Simulation summary

Ba2InAl [Imm2] was studied in r2SCAN meta-GGA, where its second-order elastic constant C11 equals 65.7 GPa, its second-order elastic constant C12 equals 7.1 GPa, its second-order elastic constant C13 equals 17.1 GPa, its second-order elastic constant C22 equals 54.2 GPa, its second-order elastic constant C23 equals 23.2 GPa and its second-order elastic constant C33 equals 36.1 GPa.
Ti2TaNb [Cmcm] was studied in r2SCAN meta-GGA, where its second-order elastic constant C11 equals 192 GPa, its second-order elastic constant C12 equals 110 GPa, its second-order elastic constant C13 equals 108 GPa, its second-order elastic constant C22 equals 204 GPa, its second-order elastic constant C23 equals 140 GPa and its second-order elastic constant C33 equals 201 GPa.
Sr2Ag2Au [C2/m] was studied in r2SCAN meta-GGA, where its second-order elastic constant C44 equals 21.2 GPa, its second-order elastic constant C55 equals 18.1 GPa, its second-order elastic constant C66 equals 18.5 GPa, its second-order elastic constant C15 equals 6.9 GPa, its second-order elastic constant C25 equals 8.6 GPa and its second-order elastic constant C35 equals 3.5 GPa.
Within r2SCAN meta-GGA, La3Pt2 [R-3] is found to have a second-order elastic constant C11 of 78.2 GPa, a second-order elastic constant C12 of 55.1 GPa, a second-order elastic constant C13 of 55.5 GPa, a second-order elastic constant C33 of 85.6 GPa, a second-order elastic constant C44 of 13.3 GPa and a second-order elastic constant C14 of -2.6 GPa.
CuZnV2O7 [C2] was studied in r2SCAN meta-GGA, where its second-order elastic constant C46 equals -6.4 GPa.
Ba3S4I2 [C2/c] was studied in r2SCAN+rVV10, where its second-order elastic constant C46 equals -0.1 GPa.
Within r2SCAN+rVV10, C6H6AgClO4 [Cmcm] is found to have a second-order elastic constant C44 of 15.8 GPa, a second-order elastic constant C55 of 14.0 GPa and a second-order elastic constant C66 of 3.8 GPa.
Within r2SCAN+rVV10, CaLaAgTeSe2 [Cmcm] is found to have a second-order elastic constant C44 of 1.2 GPa, a second-order elastic constant C55 of 20.4 GPa and a second-order elastic constant C66 of 20.9 GPa.
Within r2SCAN+rVV10, C12H36AgBiI12N4 [P-1] is found to have a second-order elastic constant C44 of 11.9 GPa, a second-order elastic constant C55 of 5.1 GPa, a second-order elastic constant C66 of 7.2 GPa, a second-order elastic constant C14 of 0.1 GPa, a second-order elastic constant C15 of 0.5 GPa and a second-order elastic constant C16 of -0.2 GPa.
TlUH2Br8 [P-1] was studied in r2SCAN+rVV10, where its second-order elastic constant C44 equals 7.4 GPa, its second-order elastic constant C55 equals 4.1 GPa, its second-order elastic constant C66 equals 6.1 GPa, its second-order elastic constant C14 equals 0.6 GPa, its second-order elastic constant C15 equals 2.2 GPa and its second-order elastic constant C16 equals 2.3 GPa.
monoclinic TaNi3 was studied in r2SCAN meta-GGA, where its second-order elastic constant C11 equals 399 GPa, its second-order elastic constant C12 equals 168 GPa, its second-order elastic constant C13 equals 166 GPa, its second-order elastic constant C22 equals 420 GPa, its second-order elastic constant C23 equals 146 GPa and its second-order elastic constant C33 equals 415 GPa.
Within r2SCAN meta-GGA, Y2ScMgC [P4/mmm] is found to have a second-order elastic constant C11 of 132 GPa, a second-order elastic constant C12 of 45.0 GPa, a second-order elastic constant C13 of 41.6 GPa, a second-order elastic constant C33 of 148 GPa, a second-order elastic constant C44 of 57.2 GPa and a second-order elastic constant C66 of 47.8 GPa.
Within r2SCAN meta-GGA, CaFe2O4-type BaGd2O4 is found to have a second-order elastic constant C11 of 169 GPa, a second-order elastic constant C12 of 71.4 GPa, a second-order elastic constant C13 of 71.8 GPa, a second-order elastic constant C22 of 246 GPa, a second-order elastic constant C23 of 86.2 GPa and a second-order elastic constant C33 of 192 GPa.
Within r2SCAN meta-GGA, LiSrBO3 [P21/c] is found to have a second-order elastic constant C11 of 76.8 GPa, a second-order elastic constant C12 of 71.1 GPa, a second-order elastic constant C13 of 41.9 GPa, a second-order elastic constant C22 of 157 GPa, a second-order elastic constant C23 of 56.0 GPa and a second-order elastic constant C33 of 178 GPa.
Zr2GeSiS2 [P-4m2] was studied in r2SCAN meta-GGA, where its second-order elastic constant C11 equals 257 GPa, its second-order elastic constant C12 equals 70.2 GPa, its second-order elastic constant C13 equals 77.1 GPa, its second-order elastic constant C33 equals 219 GPa, its second-order elastic constant C44 equals 85.2 GPa and its second-order elastic constant C66 equals 116 GPa.
Within r2SCAN meta-GGA, Y2HfNiCu2Al3 [Amm2] is found to have a second-order elastic constant C11 of 128 GPa, a second-order elastic constant C12 of 95.3 GPa, a second-order elastic constant C13 of 85.0 GPa, a second-order elastic constant C22 of 153 GPa, a second-order elastic constant C23 of 58.8 GPa and a second-order elastic constant C33 of 169 GPa.